formula & system & theory & remark & result \\
\hline
cubic zinc-blende AlN with 12.5% of the cations substituted by Ca and 12.5% by Zr & fully relaxed, single Al36Ca6Zr6N48 SQS & r²SCAN+rVV10 & - & V/N_cation 23.50 Å³ \\
Al0.67Sc0.33N (wurtzite), Y content 8.33% of cation sites & (0001) film, equibiaxial strain -2%, one SQS realization (Al28Sc16Y4N48), lowest unconstrained path found for polarization switching in 48 f.u. & r²SCAN+rVV10 & - & transition-state volume per cation 24.09 Å³; axial ratio c/a of the saddle-point configuration 1.605; computed bandgap energy (at the transition state) 3.2 eV \\
polar orthorhombic (Pca21) ZrO2 with Sc on 6.25% of the cation sites and compensating vacancies on 1.56% of the O sites & (001) epitaxial film, biaxial strain of -1%, alloy modelled by one Zr30Sc2O63 SQS, spatially uniform switching via a tetragonal structure & r²SCAN+rVV10 & - & transition-state volume per cation 33.42 Å³; computed bandgap energy (at the transition state) 4.2 eV \\
titanium-doped ZrO2 in the polar Pca2_1 phase, Ti on 6.25% of cation sites & (001) layer under equibiaxial strain of +1%, one Zr30Ti2O64 special quasi-random cell, domain-wall-free switching through Pbcm with oxygen displaced across the cation layers & r²SCAN+rVV10 & - & transition-state volume per cation 33.15 Å³; computed bandgap energy (at the transition state) 3.4 eV \\
polar orthorhombic (Pca21) Hf0.5Zr0.5O2 with Gd on 3.12% of the cation sites, Sc on 3.12% of the cation sites and compensating vacancies on 1.56% of the O sites & stress-free, one quasi-random Hf15Zr15GdScO63 cell, lowest unconstrained path found for polarization reversal in 32 formula units & r²SCAN+rVV10 & 4f levels left out & transition-state volume per cation 33.65 Å³; computed bandgap energy (at the transition state) 4.3 eV \\
polar orthorhombic (Pca21) Hf0.5Zr0.5O2 with Ge on 6.25% of the cation sites and uncompensated vacancies on 1.56% of the O sites & stress-free, one quasi-random Hf15Zr15Ge2O63 cell & r²SCAN+rVV10 & - & V/N_cation 33.52 Å³; average anion off-centering along the polar direction, relative to the fluorite sites 0.247 angstrom \\
antipolar orthorhombic (Pbca) Hf0.5Zr0.5O2 with La on 6.25% of the cation sites and compensating vacancies on 1.56% of the O sites & clamped to the polar phase's (001) plane at 0% biaxial strain, in its own lowest orientation, one quasi-random Hf15Zr15La2O63 cell & r²SCAN+rVV10 & - & V/N_cation 34.09 Å³; (σ_xx + σ_yy)/2 with z along the plane normal, tensile positive 1.6 GPa \\
GaN (wurtzite), B content 4.17% of cation sites & (0001) film, +3% biaxial strain, Ga46B2N48 SQS cell, homogeneous polarization switching via the h-BN-like structure & r²SCAN+rVV10 & - & transition-state volume per cation 22.17 Å³; axial ratio c/a of the saddle-point configuration 1.498; computed bandgap energy (at the transition state) 2.1 eV \\
antipolar orthorhombic (Pbca) HfO2 doped with 6.25 cat.% Si & film constrained in plane to the (001) net of the polar phase, biaxially strained by -1%, own lowest-energy orientation, alloy modeled by one Hf30Si2O64 SQS & r²SCAN+rVV10 & - & V/N_cation 32.48 Å³; (σ_xx + σ_yy)/2 with z along the plane normal, tensile positive 0.3 GPa \\
polar orthorhombic (Pca21) HfO2 with Nb on 12.5% of the cation sites and N on 6.25% of the anion sites & zero pressure, single Hf28Nb4O60N4 SQS realization, lowest switching path found with all atoms free to move independently, 32 f.u. & r²SCAN+rVV10 & - & transition-state volume per cation 32.66 Å³; computed bandgap energy (at the transition state) 3.0 eV \\
antipolar orthorhombic (Pbca) HfO2 with Sc on 6.25% of cation sites, compensating vacancies on 1.56% and uncompensated vacancies on 3.12% of O sites & fully relaxed, single Hf30Sc2O61 SQS & r²SCAN+rVV10 & - & V/N_cation 32.73 Å³ \\
antipolar orthorhombic HfO2 (Pbca) with 6.25 cat.% La, 6.25 cat.% Al and charge-compensating oxygen vacancies (3.12% of O sites) & fully relaxed, single Hf28La2Al2O62 SQS & r²SCAN+rVV10 & - & V/N_cation 33.22 Å³ \\
wurtzite GaN co-doped with Mg (16.7% of cation sites) and Nb (8.33% of cation sites) & fully relaxed, single Ga36Mg8Nb4N48 SQS & r²SCAN+rVV10 & - & V/N_cation 23.54 Å³; axial ratio 1.610; average internal parameter u 0.3791 \\
wurtzite Al0.67Sc0.33N alloyed with Zn at 8.33% of the metal sites and O at 8.33% of the non-metal sites & fully relaxed, single Al28Sc16Zn4N44O4 SQS & r²SCAN+rVV10 & - & V/N_cation 23.10 Å³; axial ratio 1.506; average internal parameter u 0.4034 \\
Hf0.5Zr0.5O2, polar orthorhombic phase (Pca21) & (001) film, equibiaxial strain -2%, one SQS realization (Hf16Zr16O64), lowest unconstrained path found for polarization switching in 32 f.u. & r²SCAN+rVV10 & - & transition-state volume per cation 32.70 Å³; computed bandgap energy (at the transition state) 4.6 eV \\
polar orthorhombic (Pca21) HfO2 with Ni on 3.12% of the cation sites and compensating vacancies on 1.56% of the O sites & fully relaxed, one Hf31NiO63 SQS, uniform switching through the tetragonal P4_2/nmc structure & r²SCAN+rVV10 & the tetragonal structure is distorted & transition-state volume per cation 33.08 Å³; computed bandgap energy (at the transition state) 3.0 eV \\